With r2SCAN meta-GGA, we obtain for ScNb2 [P-3m1] a density of 6.56 g/cm³, an energy above competing phases of 125 meV/atom, a cohesive energy of 5.51 eV/atom and a states at Fermi level of 1.26 per eV per atom.

With r2SCAN meta-GGA, we obtain for MgCeSbN [No. 129] a density of 5.80 g/cm³, an energy above competing phases of 46 meV/atom and a cohesive energy of 4.38 eV/atom.

Calculations on SnIn2ZnAs4 [No. 121] with rev-vdW-DF2 yield a density of 5.41 g/cm³ and an energy above competing phases of 6 meV/atom.

Calculations on Fe3Th4H22 [No. 215] with r2SCAN meta-GGA yield a density of 6.77 g/cm³ and a cohesive energy of 3.44 eV/atom.

With r2SCAN meta-GGA, we obtain for AlReSi [No. 107] a density of 9.92 g/cm³, an energy above competing phases of 14 meV/atom and a cohesive energy of 5.78 eV/atom.

Calculations on PtTe [No. 166] with r2SCAN+D4 yield a density of 10.98 g/cm³, an energy above competing phases of 39 meV/atom and a states at Fermi level of 0.49 per eV per atom.

Calculations on zinc telluride [No. 63] with r2SCAN+rVV10 yield a density of 6.60 g/cm³, an energy above competing phases of 271 meV/atom, a cohesive energy of 2.36 eV/atom and a states at Fermi level of 0.26 per eV per atom. As measured, ZnTe (F-43m) has a cohesive energy of 106.3 kcal/mol, or 2.305 eV per atom. As measured, ZnTe (zincblende, F-43m) has a density of 5.65 g/cm³ (300 K).

With r2SCAN+U, we obtain for CuPtO2 [Pmna] a density of 10.21 g/cm³ and an energy above competing phases of -43 meV/atom.

Calculations on SnHg2Li8 [No. 166] with r2SCAN meta-GGA yield a density of 4.93 g/cm³, an energy above competing phases of 11 meV/atom, a cohesive energy of 1.87 eV/atom and a states at Fermi level of 0.36 per eV per atom.

With r2SCAN+rVV10, we obtain for Sn2Zn3Te5 [No. 8] a density of 5.87 g/cm³ and a cohesive energy of 2.77 eV/atom.

Calculations on Pt8Y8O27 [No. 25] with r2SCAN meta-GGA yield a density of 8.56 g/cm³, an energy above competing phases of 43 meV/atom and a cohesive energy of 5.83 eV/atom.

With vdW-DF-cx, we obtain for 1T-Ta2CS2 [P-3m1] a density of 9.24 g/cm³, an energy above competing phases of 17 meV/atom and a states at Fermi level of 0.25 per eV per atom.